Simulation summary

r2SCAN meta-GGA run on VCuF6 (P-1) finished: compression modulus = 30 GPa